| Formula | Case | Theory | Remark | Gain of s electrons in the atom's sphere (relative to the same atom without the defect) |
|---|---|---|---|---|
| InGaZnO₄ in the amorphous phase | Zn atom (with a share of the trapped electrons; neighbours O at 1.99, 2.04, 2.04 and 2.19 Å; nearest metal In at 2.67 Å; 2.19 Å from the defect) at an O vacancy holding one H (charge -1; as H on metal; the missing O was bonded to 2 In, 1 Ga and 1 Zn; nearest metals In at 2.1 Å, Ga at 2.1 Å, Zn at 2.2 Å, In at 2.3 Å and Zn at 3.3 Å) | r2SCAN | a learned potential made the glass; it may ionize in a larger cell; metals trap two of the electrons, and in HSE06 such forms are almost never as stable as charge +1 | 0.06 |